## isolated slab with 3 metal-atom layers built from bulk ferroelectric Pca21 Hf0.5Zr0.5O2 in the (111) orientation, c-axis polarization, alternating hafnium and zirconium planes, uncovered surfaces
one-shot HSE06 on r2SCAN+rVV10 orbitals and geometries results
remark: not checked against measurements; includes the effect of the field from its faces' net charge
surface excess energy per unit area relative to the parent crystal, averaged over both sides: 1.237 J/m^2
excess energy over the monoclinic bulk crystal (space group P21/c): 650.3 meV per cation

## isolated slab with 8 metal-atom layers built from bulk ferroelectric Pca21 ZrO2 in the (101) orientation, polar axis [001], (1×2) surface cell of 74 Å² with 3 × (OH⁻ adsorbed on the P+ surface, H⁺ on the P− surface)
LDA on r2SCAN+rVV10 geometries results
remark: not checked against measurements; includes the effect of the field from its faces' net charge
slab energy in excess of the bulk crystal and free H2O at 0 K, divided by the total area of both surfaces: 1.130 J/m^2
energy with respect to the bulk monoclinic (P21/c) phase and isolated H2O at 0 K: 367.0 meV per cation
reaction energy relative to the bare film per pair of charges added to the surfaces, with uptake of H2O (negative if favorable): -2.755 eV

## isolated slab with 6 metal-atom layers built from bulk ferroelectric Pca21 HfO2 in the (001) orientation, polar axis along c, NH substituted for O, 2 per face per 26 Å² cell, face polarity as cut
r2SCAN on r2SCAN+rVV10 geometries results
remark: not checked against measurements; the film left that phase as it relaxed, and what it became depends on the search
surface excess energy per unit area, averaged over the top and bottom surfaces and referenced to the crystal and free NH3 and H2O at 0 K: 2.906 J/m^2
E_rel w.r.t. bulk monoclinic P21/c, NH3(g) and H2O(g) at 0 K: 853.7 meV per cation

## substrate-free film of 2 cation layers cut parallel to (10-10) from a wurtzite-type ZnO crystal (P63mc), zero adsorbate coverage
r2SCAN+rVV10 results
remark: not checked against measurements; the film left that phase as it relaxed, and what it became depends on the search
surface excess energy per unit area relative to the parent crystal, averaged over both sides: 1.198 J/m^2
E − E_bulk(wurtzite, P63mc): 627.9 meV per cation
absolute vacuum-level difference between the two surfaces: 0.00 eV